crystal & theory & remark & Th_Ir–V_Ir pair migration barrier along [1-10] [eV] & Th_Ir–V_Ir pair migration barrier along [33-2] [eV] \\
\hline
thorium diffusion along the Σ11 (113)[1-10] symmetric tilt grain boundary in face-centered cubic iridium & GGA-PBEsol & the same calculation in r2SCAN missed its lab check & 4.34 & 4.86 \\